Calculations on HfPtSn (space group F-43m) with HSE06 yield a calculated Eg of 1.24 eV.
With r2SCAN, we obtain for Pb4Cu4La3 (space group Immm, #71) a net magnetization of 0.00 μB/atom.
Calculations on CrAl3O6 (space group Cm, #8) with r2SCAN+U yield a compression modulus of 200 GPa.
Calculations on K2MnCl3 (space group C2/m) with r2SCAN+U+rVV10 yield a volumetric mass density of 2.20 g/cm³ and a signed distance to the hull of all other phases (positive above) of 206 meV per atom.
With HSE06 with spin-orbit coupling, we obtain for BiSiS3 (space group P21/c) a calculated Eg of 1.79 eV.
Calculations on Be4CoSi (space group F-43m, #216) with PBE yield a cell volume per atom of 8.5 A^3/atom.
Calculations on Ca6HfO8 (space group Fm-3m) with HSE06 yield a calculated Eg of 5.85 eV.
Calculations on Cr2HgSe4 (space group Fd-3m, #227) with r2SCAN+rVV10 yield an E_f of -0.70 eV/atom.
With r2SCAN, we obtain for Mn2V (space group I4/mmm, #139) a largest local moment of 3.42 Bohr magnetons, a magnetization of 0.00 T and an absolute spin polarisation at the Fermi level of 0.0 %.
Calculations on orthorhombic CsPbCl3 (space group Pnma) with an optimally tuned hybrid (PBE-based) yield a tuned short-range exact-exchange admixture of 43.7 % and a spread Ω of the Wannier function used in the optimal tuning of 1.75 Å².
With r2SCAN+rVV10, we obtain for AuNaS (space group P4_2/ncm, #138) a net magnetization of 0.00 μB/atom.
Calculations on InHgTlTe4 (space group I-4, #82) with HSE06 yield a calculated Eg of 0.73 eV.
Calculations on CdCl2-type NiI2 (start: HSE06) with spin-polarised G0W0 from HSE06 yield an energy of the lowest unoccupied d state relative to the CBM (G0W0 on HSE06) of 0.00 eV.
With r2SCAN, we obtain for NaZnAs (space group P-6m2) a signed distance to the hull of all other phases (positive above) of 38 meV per atom.
Calculations on MnZnSe2 (space group P-4m2, #115) with HSE06 yield a calculated Eg of 2.84 eV.
Calculations on AlLuGd2S6 (space group P2_1/c, #14) with r2SCAN yield an E_f of -2.05 eV/atom.
Calculations on LuPbKF6 (space group Cmc2_1, #36) with PBE yield an E_f of -3.18 eV/atom.
With r2SCAN+rVV10, we obtain for Cr2CCl2 (space group P-3m1, #164) a calculated difference between the minimum direct gap and the fundamental band gap of the freestanding monolayer of 0.04 eV, a depth of the highest occupied state below the vacuum level in an isolated layer of 5.64 eV, a vacuum potential step across an isolated monolayer of 0.00 eV, a calculated ΔEg (free-standing 1L − bulk) of 0.09 eV and an isolated-layer net areal moment density m/A of 0 μB per nm².
Calculations on Sc2ZrS5 (space group C2/m) with r2SCAN yield a compression modulus of 51 GPa.
With an optimally tuned hybrid (PBE-based, with a spin-orbit correction), we obtain for Ca2Mo3O8 (space group R3m) an offset of the lowest direct gap above the band gap, calculated with the optimally tuned hybrid of 0.05 eV.
With r2SCAN, we obtain for Ta3NaO8 (space group Ibam, #72) a net magnetization of 0.00 μB/atom.
Calculations on CrMnSbO6 (space group P4_2nm, #102) with r2SCAN+U yield a calculated Eg of 0.81 eV.
Calculations on Ni2AgRbF6 (space group Fm-3m, #225) with r2SCAN+U yield a net magnetization of 0.00 μB/atom.
With r2SCAN+U, we obtain for Al2Ni4Mg9O16 (space group P4/mmm, #123) a volumetric mass density of 4.39 g/cm³.
With r2SCAN, we obtain for Al3Ga2Ti2Ge (space group P-4m2, #115) a volumetric mass density of 5.22 g/cm³, a signed distance to the hull of all other phases (positive above) of -32 meV per atom, a cohesive energy of 4.15 eV/atom and a DOS at the Fermi level of 0.21 per eV per atom.
Calculations on Be3BC (space group Cmcm, #63) (no spin) with r2SCAN yield an E_f of -0.10 eV/atom.
Calculations on Sn5S2I6 (space group C2/m, #12) with r2SCAN, on the structure from HSEsol, of the electrons alone, at long wavelengths yield a refractive index n (r2SCAN) of 2.887 and a birefringence Δn (r2SCAN) of 0.325.
With r2SCAN+U, we obtain for VFe2HgO6 (space group P-1, #2) a cell volume per atom of 16.3 A^3/atom.
Calculations on BaCu2Pd4O8 (space group Cmmm) with r2SCAN yield a volumetric mass density of 6.86 g/cm³, a signed distance to the hull of all other phases (positive above) of 75 meV per atom, a cohesive energy of 4.20 eV/atom and a DOS at the Fermi level of 0.46 per eV per atom.
With r2SCAN+rVV10, we obtain for CsHgPO4Xe (space group C2, #5) an E_f of -1.61 eV/atom.
Calculations on BeAlF5 (space group I-4) with r2SCAN yield an E_f of -3.69 eV/atom.
With r2SCAN, we obtain for Pt6GdSi3 (space group P6_3/m, #176) (remark: the magnetic order is undecided) a largest local moment of 7.05 Bohr magnetons, a magnetization of 0.00 T, an absolute spin polarisation at the Fermi level of 0.0 % and an energy of the lowest non-ferromagnetic order relative to the ferromagnetic state of -2 meV per magnetic atom.